First-principles data

Crystal	Space group	Theory	Density of states N(E) averaged over approximately E_F ± 0.2 eV [states/eV per atom]
Sn3S3Se2Te	P3m1	HSE06	0.115